{"formula": "In₆GaAlP₈", "sg": "No. 160", "case": "neutral Li in an interstitial position, supercell of 48 atoms", "xc": "TASK", "calculated ε(lowest unoccupied) − ε(highest occupied) [eV]": 0.000}
{"formula": "Nb2Sn3S6Se4", "sg": "P1", "case": "V substituting for Sn (next to 4 S and 2 Se), 1 in 6", "xc": "B3LYP", "remark": "doubtful: the moment doesn't fit the electron count, so bands are partly filled on this k-mesh", "calculated ε(lowest unoccupied) − ε(highest occupied) [eV]": 0.000, "total spin magnetic moment of the cell [Bohr magnetons]": 2, "largest local magnetic moment (spin contribution) [Bohr magnetons]": 1.776}
{"formula": "Sr₂LaInTe₄", "sg": "No. 10", "case": "Te-site Sb (next to 2 In, 1 La and 3 Sr), substitution level 1/16", "xc": "DFT-PBEsol", "calculated ε(lowest unoccupied) − ε(highest occupied) [eV]": 0.000}
{"formula": "pyrite-type SnO₂", "sg": "No. 205", "case": "Sn-site Rh, substitution level 1/16", "xc": "DFT (LDA)", "calculated ε(lowest unoccupied) − ε(highest occupied) [eV]": 0.000}
{"formula": "CsCuS", "sg": "No. 63", "case": "S-site P, substitution level 1/12", "xc": "DD-RSH-CAM", "calculated ε(lowest unoccupied) − ε(highest occupied) [eV]": 2.603, "total spin magnetic moment of the cell [Bohr magnetons]": 1, "largest local magnetic moment (spin contribution) [Bohr magnetons]": 0.348}
{"formula": "pyrite-type SiN₂", "case": "Si-site Cr, substitution level 1/16", "xc": "sX-LDA", "calculated ε(lowest unoccupied) − ε(highest occupied) [eV]": 0.316, "total spin magnetic moment of the cell [Bohr magnetons]": 2, "largest local magnetic moment (spin contribution) [Bohr magnetons]": 2.801}
{"formula": "NaCd₂GaO₄", "sg": "No. 121", "case": "neutral vacancy on the Na sublattice, supercell of 40 atoms", "xc": "DD-RSH-CAM", "calculated ε(lowest unoccupied) − ε(highest occupied) [eV]": 0.000}
{"formula": "Cu₂ZnSnSSe₃", "sg": "No. 1", "case": "S-site Br, substitution level 1/4", "xc": "DFT-HSE06", "calculated ε(lowest unoccupied) − ε(highest occupied) [eV]": 0.000}
{"formula": "Ti₂Sn₃S₆Se₄", "sg": "No. 156", "case": "Se-site Bi (site 1 of 4), substitution level 1/12", "xc": "r²SCAN+D3(BJ)", "calculated ε(lowest unoccupied) − ε(highest occupied) [eV]": 0.000}
{"formula": "BaAu2GeTe4", "sg": "I222", "case": "Si substituting for Ge, 1 in 4", "xc": "DFT-PBEsol", "calculated ε(lowest unoccupied) − ε(highest occupied) [eV]": 0.000}
{"formula": "In₅GaSb₆", "sg": "No. 1", "case": "neutral antisite Ga on the Sb sublattice (site 1 of 3), supercell of 36 atoms", "xc": "DFT-PBEsol", "calculated ε(lowest unoccupied) − ε(highest occupied) [eV]": 0.000}
{"formula": "ZrSnS₂Se₂", "sg": "No. 12", "case": "Se-site Te (next to 1 Sn and 2 Zr), substitution level 1/8", "xc": "DFT (LDA)", "calculated ε(lowest unoccupied) − ε(highest occupied) [eV]": 0.000}
{"formula": "Ga₆Al₂AsSb₇", "sg": "No. 8", "case": "Sb-site Sn (site 2 of 7), doped with 7.14% tin", "xc": "DFT-PBEsol", "calculated ε(lowest unoccupied) − ε(highest occupied) [eV]": 0.000}
{"formula": "graphite (C)", "sg": "No. 194", "case": "substitutional Cl (site 2 of 2), doped with 1.56% chlorine", "xc": "DFT-HSE06", "calculated ε(lowest unoccupied) − ε(highest occupied) [eV]": 0.000}
{"formula": "ordered Ga₀.₈₇₅Al₀.₁₂₅As", "sg": "No. 146", "xc": "AM05", "calculated ε(lowest unoccupied) − ε(highest occupied) [eV]": 0.000}
{"formula": "Pb5STe4", "sg": "C2/m", "case": "Bi substituting for Pb (next to 6 Te), 1 in 15", "xc": "DFT-r2SCAN", "calculated ε(lowest unoccupied) − ε(highest occupied) [eV]": 0.000}
{"formula": "Cd₂Sn₂PSb₃", "sg": "No. 5", "case": "Cd-site Bi, doped with 12.5% bismuth", "xc": "DFT-PBEsol", "calculated ε(lowest unoccupied) − ε(highest occupied) [eV]": 0.000}
{"formula": "Cu₂HgSiSe₄", "sg": "No. 31", "case": "Cu-site Fe, substitution level 1/8", "xc": "CAM-B3LYP", "calculated ε(lowest unoccupied) − ε(highest occupied) [eV]": 2.998, "total spin magnetic moment of the cell [Bohr magnetons]": 3, "largest local magnetic moment (spin contribution) [Bohr magnetons]": 2.778}
{"formula": "stannite Cu2CdSnS4", "sg": "I-42m", "case": "Ca substituting for Cu, 25% Ca", "xc": "DFT-HSE06", "calculated ε(lowest unoccupied) − ε(highest occupied) [eV]": 0.000}
{"formula": "La₅Ru₃Al₂", "sg": "No. 199", "case": "neutral vacancy on the Al sublattice, supercell of 40 atoms", "xc": "DFT-HSE06", "calculated ε(lowest unoccupied) − ε(highest occupied) [eV]": 0.000}
{"formula": "ZrPdSi", "sg": "No. 62", "case": "Si-site Zn, doped with 25% zinc", "xc": "BEEF-vdW", "calculated ε(lowest unoccupied) − ε(highest occupied) [eV]": 0.000}
{"formula": "CdO", "sg": "No. 140", "case": "O-site N, substitution level 1/16", "xc": "TM", "calculated ε(lowest unoccupied) − ε(highest occupied) [eV]": 0.000}
{"formula": "Pb₂CdSnS₄", "sg": "No. 25", "xc": "DFT-HSE06", "calculated ε(lowest unoccupied) − ε(highest occupied) [eV]": 0.156}
{"formula": "α-quartz GeO2", "sg": "P3121", "case": "Na substituting for Ge, 1 in 9", "xc": "DFT (LDA)", "calculated ε(lowest unoccupied) − ε(highest occupied) [eV]": 0.201}
{"formula": "ordered Hg₀.₂₅Zn₀.₇₅O", "sg": "No. 31", "xc": "DFT-HSE06", "calculated ε(lowest unoccupied) − ε(highest occupied) [eV]": 1.230}
{"formula": "Sr2SnO4", "sg": "P42/ncm", "case": "Ru substituting for Sn, 1 in 4", "xc": "TPSSh", "calculated ε(lowest unoccupied) − ε(highest occupied) [eV]": 1.250, "total spin magnetic moment of the cell [Bohr magnetons]": 2, "largest local magnetic moment (spin contribution) [Bohr magnetons]": 1.452}
{"formula": "MgAuCuO₄", "sg": "No. 74", "case": "Mg-site Ca, substitution level 1/4", "xc": "HSE12", "calculated ε(lowest unoccupied) − ε(highest occupied) [eV]": 2.036}
{"formula": "V₂Si₂O₇", "sg": "No. 12", "xc": "r²SCAN0", "calculated ε(lowest unoccupied) − ε(highest occupied) [eV]": 4.152, "largest local magnetic moment (spin contribution) [Bohr magnetons]": 1.700}
{"formula": "tetradymite-type Sb2SeTe2", "sg": "R-3m", "xc": "SCAN+rVV10", "calculated ε(lowest unoccupied) − ε(highest occupied) [eV]": 0.048}
{"formula": "Rb₂CrF₅", "sg": "No. 123", "case": "neutral vacancy on the Cr sublattice, supercell of 32 atoms", "xc": "DD-r²SCANH", "calculated ε(lowest unoccupied) − ε(highest occupied) [eV]": 3.448, "total spin magnetic moment of the cell [Bohr magnetons]": 2, "largest local magnetic moment (spin contribution) [Bohr magnetons]": 1.804}
{"formula": "TaCl₃Br", "sg": "No. 71", "case": "Br-site S, substitution level 1/8", "xc": "DFT-PBEsol", "calculated ε(lowest unoccupied) − ε(highest occupied) [eV]": 0.499}
{"formula": "In₂Ga₂PAs₃", "sg": "No. 6", "case": "As-site Sn (site 6 of 6), substitution level 1/12", "xc": "DFT-HSE06", "calculated ε(lowest unoccupied) − ε(highest occupied) [eV]": 0.000}